Q: What does PBEsol give for C2O6SrZn (R-3)?
A: The hole effective mass mh* harmonically averaged over directions is 2.517 m_0, the Hill shear modulus is 31.37 GPa, the modulus of elasticity (Hill average) is 84.65 GPa, the elastic tensor component C11 is 177.2 GPa and the elastic tensor component C12 is 87.96 GPa.

Q: What does r²SCAN+D3(BJ) give for CuS4Sb (C2/c)?
A: The hole effective mass mh* harmonically averaged over directions is 2.415 m_0 and the highest zone-center phonon frequency of the computed cell is 422.6 1/cm.

Task: estimate the PBEsol result for BaCaP2Zn (Cmc21).
Answer: hole effective mass mh* harmonically averaged over directions 0.602 m_0, Hill shear modulus 33.38 GPa, modulus of elasticity (Hill average) 82.82 GPa, ν_VRH 0.241 and longitudinal wave speed cL in a polycrystal 4.810 km s⁻¹

Task: estimate the r2SCAN result for Sr3Ca5N4F4 (Cm) (remark: doubtful).
Answer: hole effective mass mh* harmonically averaged over directions 2.415 m_0

Q: What does r2SCAN give for MgK2ZnF6 (Fm-3m) (remark: doubtful)?
A: The hole effective mass mh* harmonically averaged over directions is 4.833 m_0.

Task: estimate the PBEsol result for O3PdSr (P63mc).
Answer: hole effective mass mh* harmonically averaged over directions 2.343 m_0, Hill shear modulus 18.77 GPa, modulus of elasticity (Hill average) 51.68 GPa, elastic tensor component C11 114.6 GPa, elastic tensor component C12 36.11 GPa and elastic tensor component C13 29.87 GPa

Q: What does PBEsol give for K4CdAs2 (R-3m) (at 6 GPa) (remark: doubtful)?
A: The hole effective mass mh* harmonically averaged over directions is 1.941 m_0.

Q: What does r2SCAN give for FLaLuNSe (C2/m) (remark: doubtful)?
A: The hole effective mass mh* harmonically averaged over directions is 2.230 m_0.

Q: What does r²SCAN+SOC give for CsGeRbS4Th (P2/m)?
A: The hole effective mass mh* harmonically averaged over directions is 0.665 m_0.

Task: estimate the TASK result for Hg3S2Se2Zn (Cmm2).
Answer: hole effective mass mh* harmonically averaged over directions 0.215 m_0

Task: estimate the PBEsol result for Cd2MnS3 (P63mc) (remark: not the ground state).
Answer: hole effective mass mh* harmonically averaged over directions 0.401 m_0, Hill shear modulus 16.56 GPa, modulus of elasticity (Hill average) 45.67 GPa, elastic tensor component C11 86.17 GPa, elastic tensor component C12 54.28 GPa and elastic tensor component C13 46.89 GPa

Task: estimate the r2SCAN result for Al3GaInP5 (R3m).
Answer: hole effective mass mh* harmonically averaged over directions 0.360 m_0

Q: What does rVV10 give for AuPS2 (Pm) (remark: doubtful)?
A: The hole effective mass mh* harmonically averaged over directions is 0.959 m_0.

Task: estimate the TASK result for In5Al2As5P2 (R3m).
Answer: hole effective mass mh* harmonically averaged over directions 0.211 m_0

Task: estimate the r2SCAN result for Cd3HgSeTe5Zn2 (Cm).
Answer: hole effective mass mh* harmonically averaged over directions 0.191 m_0, highest zone-center phonon frequency of the computed cell 193.5 1/cm and formation energy referenced to the Cm phases of Cd3HgZn2Te6 and Cd3HgZn2Se6 7.865 meV/atom

Task: estimate the PBEsol result for As2Ga3S3SbZn3 (Cm).
Answer: hole effective mass mh* harmonically averaged over directions 0.141 m_0, Hill shear modulus 36.35 GPa, modulus of elasticity (Hill average) 92.36 GPa, highest zone-center phonon frequency of the computed cell 310.6 1/cm, formation energy referenced to the R3m phases of ZnGaAsS and ZnGaSbS 2.626 meV/atom and ν_VRH 0.271

Task: estimate the r2SCAN result for Al4As4InSb (R3m).
Answer: hole effective mass mh* harmonically averaged over directions 0.269 m_0

Q: What does r2SCAN give for BiLi12Sb3 (Pm-3m)?
A: The hole effective mass mh* harmonically averaged over directions is 0.280 m_0 and the formation energy referenced to the Fm-3m phases of Li3Sb and Li3Bi is 0.575 meV/atom.

Task: estimate the rev-vdW-DF2 result for HgLi2Se4Si (I-42m) (remark: doubtful).
Answer: hole effective mass mh* harmonically averaged over directions 2.226 m_0

Task: estimate the TASK result for Cd2S2Se2Sn (Fmm2).
Answer: hole effective mass mh* harmonically averaged over directions 0.578 m_0

Q: What does PBEsol give for BeSSe2TeZn3 (Cm)?
A: The hole effective mass mh* harmonically averaged over directions is 0.318 m_0, the Hill shear modulus is 32.42 GPa, the modulus of elasticity (Hill average) is 83.61 GPa, the ν_VRH is 0.290 and the longitudinal wave speed cL in a polycrystal is 4.645 km s⁻¹.

Q: What does r2SCAN give for Ba2SrGa2O6 (C2/m) (remark: doubtful)?
A: The hole effective mass mh* harmonically averaged over directions is 1.548 m_0.

Task: estimate the PBEsol result for H2K2S (I4/mmm).
Answer: hole effective mass mh* harmonically averaged over directions 2.136 m_0, Hill shear modulus 9.26 GPa, modulus of elasticity (Hill average) 24.27 GPa, elastic tensor component C11 40.91 GPa and elastic tensor component C12 16.17 GPa

Task: estimate the PBEsol result for Al3Bi3CsH3K2 (R3).
Answer: hole effective mass mh* harmonically averaged over directions 0.104 m_0, Hill shear modulus 14.75 GPa, modulus of elasticity (Hill average) 36.67 GPa, highest zone-center phonon frequency of the computed cell 1546 1/cm, formation energy referenced to the P3m1 phases of CsAlBiH and KAlBiH 2.721 meV/atom and ν_VRH 0.243